Simulation summary

a-In-Al-Zn-O (In:Al:Zn = 3:1:2) containing an H_i defect (EF at the CBM, referenced to ½H2) was studied in HISS (remark: a learned potential made the glass; not checked against measurements; some of its traps are shallow in r2SCAN, and may ionise in a larger cell), where its standard deviation of the site-dependent formation energy for the charge state q = -1 equals 0.34 eV.
An O atom (bonded to 3 Ga; 3.84 Å from the defect) at an O vacancy (charge 0; the missing O was bonded to 1 In and 2 Ga; nearest metals Ga at 1.5 Å, In at 1.8 Å, Ga at 2.3 Å, Ga at 3.2 Å and Ga at 3.4 Å) in In-Ga-O in the amorphous phase (In:Ga at. ratio 1:5) was studied in DFT-r2SCAN (remark: not checked against measurements; a learned potential made the glass; with the core hole its sign may differ), where its initial-state O 1s core-level binding energy shift relative to the O average in the defect-free film equals 0.91 eV and its initial-state O 1s core-level binding energy shift relative to the same atom in the defect-free structure equals 0.20 eV.
the reaction Si2H6* + Cl* → SiH3SiH2* + HCl* on Si-terminated PtSi(011) (axes b < a < c) precovered with 6.3 Cl per nm² (in-plane cell area 1.58 nm²) was studied in rev-vdW-DF2 (remark: not checked against measurements; the layer rearranges into a higher form than its reference, and a lower one may exist), where its reaction energy with each species adsorbed separately equals 0.20 eV.
Within rev-vdW-DF2, outward S diffusion at TiSi(210) (Si/Ti termination) (axes b < c < a, 1.0 S atoms/nm², from its most stable site 2.15 to 4.3 Å deep to that up to 2.15 Å deep) (remark: not checked against measurements; metastable, as a structure with a displaced host atom lies over 1 eV lower; the saddle leads to a state with a displaced host atom; not the effective barrier, as the route passes a lower minimum that would trap the atom) is found to have an ETS − EIS without zero-point energy of 0.60 eV.